Relaxed structures from a DFT study of As substituting for Si at the coincidence interface of Si-terminated NiSi2(111) with O-terminated α-quartz SiO2(0001)

They can include metastable forms and reference structures, such as a clean host or a free molecule. Learned potentials proposed many of the starting structures, and made any amorphous part.

A periodic cell (AsNi37O48Si93), relaxed in r2SCAN with the first 33 atoms held:
179
Lattice="9.52 3.2978 0 -7.616 6.5957 0 -0.1953 -0.3357 27.5296" pbc="T T T"
Si -4.753 6.442 22.61
Si -0.022 7.899 22.603
Si -1.244 3.285 22.786
Si 3.394 4.51 22.949
O 3.27 1.289 23.214
O 0.032 6.485 23.381
O -1.68 4.636 23.582
O -0.311 2.35 23.738
O 7.643 2.522 23.679
O -5.038 5.407 23.823
O 2.839 5.8 23.769
O 3.867 3.497 24.172
Si -0.934 5.776 24.534
Si 3.783 1.877 24.675
Si 0.15 2.378 25.323
Si 2.154 5.787 25.291
Si 0.15 8.963 25.319
Si -5.512 5.615 25.396
Si 5.957 5.669 25.535
Ni -1.815 7.686 25.906
Ni 2.075 1.288 26.141
Ni 4.016 4.518 26.146
Ni 0.282 4.607 26.116
Ni 2.062 7.893 26.2
Ni -1.741 1.216 26.251
Ni -3.65 4.499 26.314
Si 5.871 3.309 26.742
Si 0.188 0.184 26.756
Si 2.116 3.443 26.841
Si -1.652 3.479 26.819
Si -3.659 6.703 26.821
Si 3.953 6.721 26.774
Si 0.157 6.785 26.802
Si -1.553 8.134 0.721
Si 4.191 4.82 0.844
Si 0.417 4.886 0.846
Si -1.518 1.583 0.926
Si 2.293 1.592 0.859
Si 2.283 8.184 0.895
Si -3.378 4.904 0.963
Ni 6.096 3.731 1.635
Ni 4.208 7.04 1.633
Ni 0.389 0.492 1.697
Ni -1.475 3.779 1.717
Ni 2.298 3.777 1.722
Ni -3.425 7.095 1.711
Ni 0.361 7.089 1.668
Si 0.407 2.675 2.447
Si 4.196 2.675 2.432
Si -5.33 5.962 2.4
Si -1.512 5.989 2.431
Si 2.277 5.986 2.393
Si 6.116 5.952 2.394
Si 0.384 9.274 2.404
Si 0.378 0.484 4.006
Si -1.504 3.786 4.013
Si 2.296 3.771 4.008
Si 6.086 3.774 3.955
Si -3.423 7.075 4
Si 0.38 7.088 3.97
Si 4.191 7.066 3.96
Ni -5.331 5.955 4.742
Ni 2.28 5.99 4.727
Ni 6.094 5.977 4.731
Ni 0.369 9.285 4.739
Ni 0.393 2.677 4.787
Ni 4.2 2.672 4.771
Ni -1.511 5.986 4.769
Si 2.296 1.541 5.532
Si -1.544 1.592 5.522
Si -3.425 4.872 5.525
Si 0.409 4.895 5.535
Si 4.184 4.888 5.483
Si -1.516 8.175 5.544
Si 2.279 8.176 5.507
Si 4.188 2.63 7.092
Si 0.385 2.671 7.103
Si 7.963 2.699 7.074
Si -1.485 6.001 7.098
Si 2.369 6.035 7.132
Si 5.997 6.032 7.147
Si -5.33 5.855 7.169
Ni 4.173 4.785 7.733
Ni 2.282 1.533 7.817
Ni -1.553 1.598 7.806
Ni -3.339 4.926 7.803
Ni 0.424 4.894 7.824
Ni 2.196 8.217 7.769
Ni -1.516 8.175 7.872
Si -1.511 3.784 8.547
Si 0.356 0.463 8.575
Si 2.299 3.757 8.567
Si 6.061 3.793 8.583
Si -3.417 7.062 8.627
Si 0.401 7.09 8.622
Ni 4.172 7.076 8.851
Si -1.537 1.503 10.139
Si 4.134 5.068 10.052
Si 2.437 8.089 10.146
Si 2.311 1.566 10.157
Si -3.579 4.743 10.178
Si 0.34 4.911 10.155
Si -1.534 8.2 10.271
Ni 0.421 0.449 10.822
Ni -1.544 3.722 10.781
Ni 2.258 3.818 10.816
Ni 5.987 3.829 10.827
Ni -3.421 6.99 10.899
Ni 0.406 7.177 10.876
Ni 4.19 7.073 11.452
Si 0.404 2.644 11.56
Si 4.118 2.588 11.576
Si -1.457 5.954 11.635
Si 7.947 2.803 11.714
Si 6.17 5.931 11.745
Si -5.346 6.008 11.69
As 2.033 5.868 12.029
Ni 4.131 4.779 12.471
Si -1.371 3.027 13.085
Si 4.101 6.717 13.698
Si 8.063 4.028 13.785
Si 3.73 3.093 13.889
Si -0.983 5.216 13.876
O 2.937 7.561 14.507
O -0.16 0.099 14.563
O 2.246 3.045 14.588
O 4.631 2.01 14.709
O 0.458 5.069 14.663
O -1.894 6.155 14.817
O 5.328 6.587 14.783
O 6.832 4.225 14.873
Si 2.167 8.673 15.411
Si 1.313 3.987 15.53
Si -2.636 7.325 15.639
Si 6.074 5.436 15.668
O 0.791 8.073 16.014
O -3.969 6.633 16.204
O 0.297 3.009 16.342
O -2.353 2.987 16.499
O 2.291 4.814 16.525
O 4.958 4.688 16.561
O -6.423 5.837 16.638
O -1.699 7.844 16.842
Si -0.986 3.179 17.336
Si -5.005 6.152 17.33
Si -0.185 8.165 17.303
Si 3.611 4.628 17.456
O -0.869 4.666 17.947
O 7.462 3.024 18.01
O -4.502 4.805 18.091
O 3.537 3.181 18.157
O 2.421 0.756 18.382
O 0.286 7.037 18.355
O -1.012 2.092 18.517
O 3.671 5.824 18.523
Si -0.323 5.717 19.053
Si 2.997 2.038 19.167
Si 7.891 4.054 19.185
Si 4.307 7.146 19.198
O 0.89 5.092 19.928
O -1.613 6.132 19.92
O 3.106 7.973 19.86
O 1.739 2.604 19.997
O -0.454 0.142 20.075
O 4.245 1.584 20.085
O 6.6 4.385 20.12
O -4.13 3.393 20.306
Si 1.11 3.795 20.88
Si -2.47 7.095 20.881
Si 2.321 8.949 20.863
Si 5.891 5.412 21.165
O -0.369 3.485 21.441
O -3.473 6.087 21.677
O -6.119 6.471 21.745
O 1.295 8.017 21.69
O -1.421 7.954 21.778
O 4.615 4.761 21.927
O 2.13 4 22.104
O -2.599 2.551 22.32

A periodic cell (AsNi37O48Si93), relaxed in r2SCAN with the first 33 atoms held:
179
Lattice="9.52 3.2978 0 -7.616 6.5957 0 -0.1953 -0.3357 27.5296" pbc="T T T"
Si -4.753 6.442 22.61
Si -0.022 7.899 22.603
Si -1.244 3.285 22.786
Si 3.394 4.51 22.949
O 3.27 1.289 23.214
O 0.032 6.485 23.381
O -1.68 4.636 23.582
O -0.311 2.35 23.738
O 7.643 2.522 23.679
O -5.038 5.407 23.823
O 2.839 5.8 23.769
O 3.867 3.497 24.172
Si -0.934 5.776 24.534
Si 3.783 1.877 24.675
Si 0.15 2.378 25.323
Si 2.154 5.787 25.291
Si 0.15 8.963 25.319
Si -5.512 5.615 25.396
Si 5.957 5.669 25.535
Ni -1.815 7.686 25.906
Ni 2.075 1.288 26.141
Ni 4.016 4.518 26.146
Ni 0.282 4.607 26.116
Ni 2.062 7.893 26.2
Ni -1.741 1.216 26.251
Ni -3.65 4.499 26.314
Si 5.871 3.309 26.742
Si 0.188 0.184 26.756
Si 2.116 3.443 26.841
Si -1.652 3.479 26.819
Si -3.659 6.703 26.821
Si 3.953 6.721 26.774
Si 0.157 6.785 26.802
Si -1.548 8.133 0.721
Si 4.196 4.819 0.843
Si 0.422 4.885 0.846
Si -1.512 1.583 0.924
Si 2.298 1.592 0.858
Si 2.288 8.182 0.894
Si -3.373 4.904 0.962
Ni 6.103 3.73 1.633
Ni 4.213 7.038 1.631
Ni 0.395 0.49 1.693
Ni -1.469 3.779 1.714
Ni 2.304 3.776 1.723
Ni -3.42 7.094 1.707
Ni 0.368 7.088 1.67
Si 0.412 2.674 2.443
Si 4.204 2.674 2.427
Si -5.324 5.961 2.395
Si -1.506 5.988 2.427
Si 2.284 5.985 2.391
Si 6.122 5.951 2.39
Si 0.391 9.273 2.403
Si 0.388 0.48 4.001
Si -1.495 3.785 4.008
Si 2.306 3.77 4.008
Si 6.097 3.772 3.951
Si -3.413 7.071 3.994
Si 0.392 7.084 3.971
Si 4.2 7.063 3.957
Ni -5.321 5.95 4.734
Ni 2.293 5.988 4.729
Ni 6.104 5.975 4.725
Ni 0.38 9.282 4.738
Ni 0.4 2.674 4.78
Ni 4.213 2.669 4.764
Ni -1.502 5.984 4.763
Si 2.306 1.536 5.515
Si -1.536 1.59 5.519
Si -3.414 4.87 5.518
Si 0.421 4.893 5.526
Si 4.197 4.885 5.478
Si -1.504 8.172 5.537
Si 2.292 8.174 5.508
Si 4.206 2.626 7.08
Si 0.398 2.668 7.091
Si -1.465 5.997 7.089
Si 2.39 6.033 7.14
Si 6.015 6.03 7.139
Si 0.363 9.289 7.071
Si -5.315 5.846 7.159
Ni 4.197 4.779 7.731
Ni 2.299 1.522 7.794
Ni -1.542 1.596 7.806
Ni -3.32 4.923 7.797
Ni 0.442 4.89 7.813
Ni 2.211 8.214 7.777
Ni -1.502 8.17 7.867
Si 2.315 3.745 8.537
Si -1.487 3.784 8.535
Si 0.371 0.467 8.56
Si 6.085 3.781 8.578
Si -3.402 7.062 8.609
Si 0.41 7.086 8.624
Ni 4.196 7.071 8.844
Si 4.171 5.059 10.046
Si -1.514 1.51 10.135
Si 2.338 1.559 10.123
Si 2.457 8.11 10.147
Si -3.513 4.761 10.162
Si 0.374 4.907 10.152
Si -1.489 8.2 10.262
Ni 0.435 0.461 10.813
Ni -1.491 3.732 10.768
Ni 2.291 3.799 10.782
Ni 6.005 3.829 10.832
Ni -3.376 6.996 10.88
Ni 0.451 7.151 10.895
Ni 4.254 7.125 11.422
Si 4.135 2.582 11.558
Si 0.438 2.655 11.558
Si 2.178 5.925 11.627
Si -1.425 5.959 11.642
Si 7.976 2.789 11.711
Si 6.22 5.938 11.692
Si -5.32 6.073 11.653
Ni 4.009 4.728 12.502
Si -1.359 3.027 13.072
As 4.072 6.647 13.656
Si 3.708 2.96 13.847
Si 8.057 4.036 13.778
Si -0.959 5.213 13.866
O -0.178 0.105 14.573
O 2.266 2.974 14.614
O 0.532 5.04 14.552
O 2.807 7.489 14.583
O 4.667 1.959 14.697
O -4.139 3.385 14.864
O 6.812 4.249 14.851
O -1.81 6.13 14.886
Si 2.12 8.682 15.442
Si 1.327 3.972 15.494
Si 6.074 5.442 15.689
Si -2.618 7.291 15.66
O 0.731 8.121 16.048
O -3.97 6.599 16.177
O 0.276 3.03 16.303
O 4.938 4.676 16.536
O 2.282 4.803 16.507
O -2.357 2.952 16.557
O -6.439 5.85 16.645
O -1.741 7.844 16.895
Si -0.969 3.178 17.344
Si -5.008 6.149 17.317
Si -0.225 8.183 17.346
Si 3.6 4.63 17.443
O 7.428 3.043 18.045
O -0.854 4.665 17.952
O -4.509 4.809 18.089
O 3.535 3.193 18.163
O 2.437 0.766 18.358
O 0.272 7.051 18.383
O -0.956 2.086 18.523
O 3.665 5.832 18.503
Si -0.319 5.715 19.066
Si 3.003 2.038 19.163
Si 7.892 4.077 19.201
Si 4.286 7.155 19.19
O 3.076 7.988 19.83
O 0.898 5.087 19.933
O -1.612 6.113 19.934
O 1.746 2.595 20.001
O -0.477 0.15 20.11
O 4.252 1.577 20.078
O 6.597 4.438 20.111
O -4.17 3.417 20.323
Si 1.114 3.786 20.882
Si -2.467 7.091 20.882
Si 2.314 8.948 20.866
Si 5.877 5.439 21.169
O -0.368 3.477 21.44
O -3.47 6.088 21.683
O -6.113 6.462 21.738
O 1.301 8.006 21.697
O -1.417 7.957 21.772
O 4.613 4.763 21.927
O 2.13 3.994 22.108
O -2.61 2.568 22.324

A slab (AsNi37O48Si93), relaxed in r2SCAN with the first 33 atoms held:
179
Lattice="9.52 3.2978 0 -7.616 6.5957 0 0 0 39.83" pbc="T T F"
Si -4.753 6.442 14.971
Si -0.022 7.899 14.964
Si -1.244 3.285 15.147
Si 3.394 4.51 15.31
O 3.27 1.289 15.575
O 0.032 6.485 15.743
O -1.68 4.636 15.944
O 0.027 9.118 16.041
O -0.311 2.35 16.1
O 2.839 5.8 16.13
O -5.038 5.407 16.185
O 3.867 3.497 16.533
Si -0.934 5.776 16.896
Si 3.783 1.877 17.036
Si 0.15 2.378 17.685
Si 2.154 5.787 17.652
Si 0.15 8.963 17.681
Si -5.512 5.615 17.757
Si 5.957 5.669 17.897
Ni -1.815 7.686 18.267
Ni 2.075 1.288 18.502
Ni 4.016 4.518 18.508
Ni 0.282 4.607 18.478
Ni 7.779 4.514 18.612
Ni 2.062 7.893 18.561
Ni -3.65 4.499 18.675
Si 0.188 0.184 19.118
Si 5.871 3.309 19.104
Si 3.953 6.721 19.136
Si 2.116 3.443 19.202
Si -1.652 3.479 19.181
Si -3.659 6.703 19.183
Si 0.157 6.785 19.164
O 6.503 5.008 6.5
O -1.656 6.467 6.52
O 3.001 8.057 6.523
O 1.878 3.206 6.593
O 7.269 3.971 7.473
O 2.552 2.158 7.62
O 3.387 6.951 7.633
O -1.05 5.498 7.659
Si 6.282 5.102 8.098
Si -2.122 6.657 8.058
Si 2.555 8.283 8.062
Si 1.559 3.321 8.175
O -3.595 6.278 8.531
O 1.029 8.221 8.509
O 0.14 2.89 8.771
O 4.913 4.624 8.768
O -2.546 2.99 8.955
O -6.209 6.034 9.013
O -1.57 7.862 8.976
O 2.233 4.481 9.078
Si -0.124 8.193 9.631
Si -1.13 3.173 9.729
Si -4.75 6.305 9.652
Si 3.674 4.712 9.793
O -0.964 4.662 10.33
O 2.783 1.159 10.358
O 7.365 3.018 10.397
O 3.719 6.164 10.495
O -4.416 5.137 10.731
O 0.253 7.019 10.681
O -1.153 2.111 10.949
O 3.824 3.552 10.916
Si -0.328 5.697 11.402
Si 3.158 2.209 11.524
Si 4.389 7.217 11.523
Si 7.903 3.998 11.572
O 0.899 5.052 12.245
O 1.783 2.581 12.304
O 9.202 3.348 12.258
O -1.566 6.121 12.338
O 3.186 7.818 12.394
O 4.256 1.542 12.487
O 5.466 6.497 12.487
O 6.717 4.213 12.664
Si 1.13 3.76 13.207
Si 2.361 8.915 13.216
Si -2.458 7.064 13.275
Si 5.926 5.341 13.522
O -0.34 3.454 13.807
O 1.262 8.059 14.028
O -3.474 6.052 14.055
O -6.125 6.486 14.112
O -1.446 7.94 14.193
O 4.628 4.769 14.309
O 2.151 3.993 14.434
O -2.619 2.598 14.681
Si -1.746 7.787 20.621
Si 0.227 4.543 20.742
Si 4.002 4.476 20.738
Si 2.104 1.249 20.754
Si 7.816 4.534 20.818
Si 2.094 7.836 20.788
Si -3.573 4.552 20.857
Ni 5.908 3.385 21.524
Ni 4.011 6.691 21.531
Ni 0.202 0.146 21.587
Ni -1.669 3.432 21.596
Ni 2.106 3.439 21.615
Ni -3.622 6.74 21.601
Ni 0.174 6.746 21.565
Si 0.214 2.332 22.325
Si 4.004 2.328 22.302
Si -5.523 5.611 22.294
Si -1.701 5.64 22.307
Si 2.083 5.642 22.295
Si 5.925 5.607 22.275
Si 0.198 8.932 22.294
Si 5.9 3.424 23.846
Si 0.198 0.14 23.898
Si -1.691 3.438 23.892
Si 2.108 3.433 23.905
Si -3.614 6.711 23.892
Si 0.197 6.747 23.873
Si 3.999 6.711 23.86
Ni 4.012 2.312 24.632
Ni -5.52 5.591 24.642
Ni -1.692 5.631 24.637
Ni 2.087 5.648 24.649
Ni 5.911 5.627 24.608
Ni 0.19 8.952 24.631
Ni 0.203 2.343 24.662
Si 2.1 1.193 25.387
Si -3.6 4.52 25.408
Si 0.215 4.545 25.449
Si 4.002 4.533 25.356
Si 7.796 4.557 25.423
Si -1.694 7.825 25.401
Si 2.085 7.833 25.429
Si 0.195 2.334 26.986
Si 3.998 2.263 26.952
Si -1.651 5.636 26.968
Si 5.818 5.682 27.028
Si 0.177 8.97 26.967
Si -5.521 5.474 27.071
Si 2.187 5.69 27.072
Ni 4.003 4.411 27.602
Ni 2.077 1.164 27.654
Ni -3.494 4.57 27.684
Ni 7.798 4.582 27.716
Ni -1.679 7.822 27.697
Ni 1.984 7.882 27.713
Ni 0.224 4.536 27.761
Si 2.113 3.382 28.431
Si 5.901 3.438 28.442
Si -3.605 6.731 28.446
Si 0.176 0.132 28.514
Si -1.69 3.447 28.568
Si 0.201 6.726 28.572
Ni 3.987 6.72 28.664
Si 3.948 4.701 29.882
Si 2.099 1.214 29.991
Si -3.777 4.448 30.003
Si 0.173 4.539 30.141
Si 7.838 4.494 30.055
Si 2.247 7.748 30.076
Si -1.679 7.831 30.053
Ni 2.092 3.41 30.659
Ni 5.881 3.427 30.668
Ni -3.606 6.695 30.692
Ni 0.239 0.113 30.797
Ni -1.745 3.404 30.899
Ni 0.223 6.754 30.864
Ni 3.975 6.648 31.201
Si 3.945 2.179 31.49
Si 5.937 5.559 31.612
Si -5.465 5.703 31.623
Si -1.713 5.711 31.551
Si 0.185 8.968 31.619
Si 0.308 2.246 31.771
Si 1.981 5.525 31.795
Ni 4.08 4.244 32.168
Si 2.016 3.529 33.138
Si -1.634 2.219 33.192
Si 6.28 3.609 33.152
Si -2.607 4.292 33.154
As 4.495 7.533 33.405

A slab (AsNi37O48Si93), relaxed in r2SCAN with the first 33 atoms held:
179
Lattice="9.52 3.2978 0 -7.616 6.5957 0 0 0 39.83" pbc="T T F"
Si -4.753 6.442 14.971
Si -0.022 7.899 14.964
Si -1.244 3.285 15.147
Si 3.394 4.51 15.31
O 3.27 1.289 15.575
O 0.032 6.485 15.743
O -1.68 4.636 15.944
O 0.027 9.118 16.041
O -0.311 2.35 16.1
O 2.839 5.8 16.13
O -5.038 5.407 16.185
O 3.867 3.497 16.533
Si -0.934 5.776 16.896
Si 3.783 1.877 17.036
Si 0.15 2.378 17.685
Si 2.154 5.787 17.652
Si 0.15 8.963 17.681
Si -5.512 5.615 17.757
Si 5.957 5.669 17.897
Ni -1.815 7.686 18.267
Ni 2.075 1.288 18.502
Ni 4.016 4.518 18.508
Ni 0.282 4.607 18.478
Ni 7.779 4.514 18.612
Ni 2.062 7.893 18.561
Ni -3.65 4.499 18.675
Si 0.188 0.184 19.118
Si 5.871 3.309 19.104
Si 3.953 6.721 19.136
Si 2.116 3.443 19.202
Si -1.652 3.479 19.181
Si -3.659 6.703 19.183
Si 0.157 6.785 19.164
O 6.502 5.014 6.498
O -1.659 6.468 6.52
O 2.998 8.061 6.52
O 1.878 3.203 6.594
O 7.267 3.975 7.47
O 2.552 2.157 7.624
O 3.381 6.952 7.628
O -1.052 5.5 7.659
Si 6.28 5.105 8.096
Si -2.124 6.659 8.058
Si 2.552 8.286 8.059
Si 1.558 3.32 8.175
O -3.596 6.279 8.532
O 1.025 8.228 8.505
O 0.138 2.89 8.77
O 4.91 4.628 8.764
O -2.548 2.991 8.955
O -6.21 6.034 9.012
O -1.572 7.865 8.974
O 2.231 4.482 9.076
Si -0.125 8.196 9.628
Si -1.131 3.174 9.729
Si -4.751 6.303 9.653
Si 3.673 4.711 9.791
O -0.963 4.662 10.331
O 2.78 1.154 10.364
O 7.362 3.018 10.398
O 3.716 6.161 10.498
O -4.417 5.133 10.728
O 0.254 7.019 10.675
O -1.155 2.112 10.949
O 3.825 3.548 10.91
Si -0.331 5.701 11.4
Si 3.155 2.21 11.524
Si 4.386 7.216 11.523
Si 7.902 3.998 11.572
O 1.779 2.59 12.299
O 9.201 3.349 12.26
O 0.894 5.06 12.25
O -1.573 6.131 12.327
O 3.185 7.82 12.393
O 4.248 1.549 12.497
O 5.464 6.497 12.489
O 6.716 4.213 12.664
Si 1.129 3.766 13.207
Si 2.36 8.916 13.216
Si -2.461 7.068 13.275
Si 5.925 5.341 13.523
O -0.341 3.455 13.808
O 1.262 8.059 14.028
O -3.474 6.052 14.055
O -6.125 6.487 14.112
O -1.446 7.94 14.193
O 4.628 4.769 14.31
O 2.151 3.993 14.433
O -2.619 2.598 14.681
Si -1.746 7.786 20.621
Si 0.226 4.539 20.742
Si 4.001 4.475 20.738
Si 2.106 1.245 20.753
Si 7.815 4.531 20.818
Si 2.094 7.833 20.788
Si -3.571 4.546 20.857
Ni 5.905 3.385 21.523
Ni 4.012 6.69 21.53
Ni 0.204 0.143 21.584
Ni -1.669 3.427 21.601
Ni 2.107 3.434 21.613
Ni -3.62 6.735 21.6
Ni 0.173 6.742 21.561
Si 0.215 2.328 22.327
Si 4.003 2.322 22.301
Si -5.522 5.61 22.297
Si -1.7 5.637 22.309
Si 2.084 5.638 22.291
Si 5.923 5.605 22.279
Si 0.197 8.929 22.286
Si 5.894 3.421 23.844
Si 0.198 0.136 23.896
Si -1.691 3.432 23.898
Si 2.11 3.425 23.903
Si -3.609 6.701 23.89
Si 0.201 6.743 23.868
Si 4 6.711 23.86
Ni 4.01 2.298 24.628
Ni -5.519 5.593 24.647
Ni -1.683 5.628 24.641
Ni 2.092 5.644 24.64
Ni 5.904 5.624 24.614
Ni 0.184 8.95 24.618
Ni 0.206 2.335 24.665
Si 2.099 1.188 25.409
Si -3.597 4.52 25.406
Si 0.225 4.539 25.448
Si 3.998 4.518 25.357
Si 7.792 4.554 25.415
Si -1.695 7.822 25.402
Si 2.081 7.832 25.412
Si 3.994 2.242 26.949
Si 0.194 2.327 26.989
Si -1.639 5.634 26.969
Si 5.799 5.684 27.032
Si 0.166 8.971 26.951
Si -5.519 5.472 27.073
Si 2.193 5.686 27.062
Ni 3.99 4.376 27.602
Ni 2.073 1.168 27.693
Ni -3.482 4.58 27.681
Ni 7.787 4.578 27.706
Ni -1.681 7.823 27.705
Ni 1.972 7.886 27.69
Ni 0.242 4.525 27.761
Si 0.164 0.128 28.5
Si -1.687 3.441 28.547
Si 2.112 3.374 28.481
Si 5.9 3.436 28.45
Si -3.602 6.728 28.466
Si 0.198 6.717 28.552
Ni 3.991 6.702 28.576
Si 3.956 4.654 29.866
Si 2.096 1.177 30.037
Si -3.778 4.426 29.994
Si 7.835 4.475 30.045
Si 2.231 7.735 30.023
Si 0.167 4.529 30.119
Si -1.691 7.83 30.057
Ni 2.084 3.385 30.737
Ni 5.871 3.452 30.69
Ni -3.62 6.678 30.72
Ni -7.382 6.663 30.779
Ni 0.191 6.741 30.839
Ni -1.732 3.374 30.871
Ni 3.933 6.601 31.093
Si 3.998 2.194 31.454
Si -5.485 5.609 31.648
Si -1.731 5.671 31.557
Si 0.185 8.946 31.616
Si 0.265 2.234 31.664
Si 1.956 5.577 31.738
Si 5.92 5.627 31.683
Ni 4.104 4.265 32.218
Si -1.567 2.196 33.175
Si 6.34 3.594 33.155
As 1.947 3.737 33.218
Si -2.639 4.215 33.151
Si 4.452 7.186 33.342

A slab (AsNi37O48Si93), relaxed in r2SCAN with the first 33 atoms held:
179
Lattice="9.52 3.2978 0 -7.616 6.5957 0 0 0 39.83" pbc="T T F"
Si -4.753 6.442 14.971
Si -0.022 7.899 14.964
Si -1.244 3.285 15.147
Si 3.394 4.51 15.31
O 3.27 1.289 15.575
O 0.032 6.485 15.743
O -1.68 4.636 15.944
O 0.027 9.118 16.041
O -0.311 2.35 16.1
O 2.839 5.8 16.13
O -5.038 5.407 16.185
O 3.867 3.497 16.533
Si -0.934 5.776 16.896
Si 3.783 1.877 17.036
Si 0.15 2.378 17.685
Si 2.154 5.787 17.652
Si 0.15 8.963 17.681
Si -5.512 5.615 17.757
Si 5.957 5.669 17.897
Ni -1.815 7.686 18.267
Ni 2.075 1.288 18.502
Ni 4.016 4.518 18.508
Ni 0.282 4.607 18.478
Ni 7.779 4.514 18.612
Ni 2.062 7.893 18.561
Ni -3.65 4.499 18.675
Si 0.188 0.184 19.118
Si 5.871 3.309 19.104
Si 3.953 6.721 19.136
Si 2.116 3.443 19.202
Si -1.652 3.479 19.181
Si -3.659 6.703 19.183
Si 0.157 6.785 19.164
O 6.503 5.009 6.5
O -1.655 6.475 6.521
O 3 8.059 6.523
O 1.882 3.205 6.596
O 7.271 3.975 7.474
O 2.555 2.159 7.626
O 3.384 6.951 7.631
O -1.048 5.504 7.658
Si 6.284 5.105 8.098
Si -2.12 6.662 8.06
Si 2.556 8.284 8.062
Si 1.562 3.324 8.177
O -3.592 6.282 8.533
O 1.03 8.227 8.51
O 0.141 2.896 8.772
O 4.915 4.628 8.769
O -2.545 2.995 8.952
O -6.206 6.033 9.014
O -1.568 7.866 8.979
O 2.235 4.485 9.078
Si -0.122 8.197 9.633
Si -1.129 3.179 9.728
Si -4.747 6.305 9.653
Si 3.677 4.713 9.795
O -0.964 4.668 10.329
O 2.782 1.156 10.363
O 7.367 3.021 10.4
O 3.721 6.162 10.501
O -4.411 5.135 10.729
O 0.255 7.023 10.683
O -1.154 2.117 10.948
O 3.826 3.55 10.914
Si -0.329 5.702 11.402
Si 3.158 2.21 11.525
Si 4.386 7.222 11.524
Si 7.9 4.006 11.574
O 0.896 5.056 12.248
O 1.782 2.586 12.303
O 9.195 3.362 12.272
O -1.569 6.127 12.334
O 3.177 7.831 12.38
O 4.253 1.546 12.493
O 5.457 6.509 12.5
O 6.708 4.223 12.658
Si 1.129 3.763 13.207
Si 2.357 8.92 13.216
Si -2.46 7.067 13.276
Si 5.922 5.347 13.524
O -0.341 3.455 13.808
O 1.263 8.058 14.029
O -3.473 6.052 14.056
O -6.124 6.485 14.112
O -1.446 7.941 14.193
O 4.628 4.77 14.311
O 2.151 3.994 14.434
O -2.62 2.598 14.683
Si -1.745 7.787 20.621
Si 0.226 4.535 20.741
Si 4 4.476 20.738
Si 2.101 1.245 20.753
Si 7.812 4.534 20.818
Si 2.094 7.838 20.787
Si -3.57 4.55 20.857
Ni 5.903 3.388 21.525
Ni 4.013 6.695 21.526
Ni 0.195 0.146 21.591
Ni -1.668 3.429 21.608
Ni 2.107 3.433 21.616
Ni -3.62 6.738 21.598
Ni 0.176 6.739 21.555
Si 0.216 2.329 22.331
Si 4.003 2.322 22.306
Si -5.524 5.614 22.292
Si -1.701 5.641 22.308
Si 2.087 5.638 22.287
Si 5.921 5.608 22.277
Si 0.191 8.925 22.284
Si 5.888 3.428 23.846
Si 0.182 0.135 23.902
Si -1.689 3.436 23.905
Si 2.112 3.421 23.906
Si -3.615 6.707 23.889
Si 0.199 6.734 23.863
Si 3.996 6.72 23.857
Ni 4.012 2.301 24.637
Ni -5.531 5.6 24.636
Ni -1.687 5.634 24.638
Ni 2.099 5.639 24.631
Ni 5.897 5.638 24.614
Ni 0.163 8.932 24.612
Ni 0.212 2.332 24.672
Si 2.105 1.189 25.424
Si -3.606 4.537 25.401
Si 0.224 4.543 25.438
Si 4.002 4.52 25.36
Si 7.787 4.545 25.385
Si -1.71 7.816 25.438
Si 2.072 7.829 25.404
Si 3.988 2.238 26.969
Si 0.201 2.334 26.999
Si -1.639 5.645 26.975
Si 5.781 5.709 27.036
Si 0.127 8.956 26.954
Si -5.531 5.482 27.064
Si 2.199 5.693 27.053
Ni 3.995 4.373 27.602
Ni 7.764 4.566 27.646
Ni 2.084 1.163 27.71
Ni 0.248 4.543 27.732
Ni -3.493 4.621 27.669
Ni 1.95 7.891 27.669
Ni -1.714 7.802 27.766
Si 0.145 0.145 28.459
Si -1.695 3.434 28.488
Si 2.111 3.385 28.529
Si 5.899 3.43 28.504
Ni 3.986 6.719 28.525
Si -3.624 6.728 28.591
Si 0.196 6.723 28.597
Si 3.975 4.759 29.828
Si -3.683 4.473 29.991
Si 7.805 4.49 29.988
Si 2.24 7.747 29.987
Si 2.126 1.219 30.074
Si 0.178 4.553 30.099
Si -1.71 7.824 30.149
Ni 0.185 0.131 30.675
Ni -1.74 3.329 30.723
Ni 5.926 3.481 30.746
Ni 2.054 3.415 30.795
Ni -3.623 6.71 30.899
Ni 0.231 6.74 30.898
Ni 4.047 6.794 31.029
Si -1.731 5.527 31.639
Si -5.566 5.672 31.724
Si 0.213 8.956 31.681
Si 4.021 2.213 31.907
Si 0.181 2.335 31.854
Ni 4.035 4.499 32.015
Si 1.984 5.669 31.992
Si 6.008 5.662 32.185
As 0.217 0.11 33.08
Si 5.917 3.299 33.126
Si -1.617 3.569 33.118
Si 2.123 3.476 33.185
Si 3.879 6.678 33.301
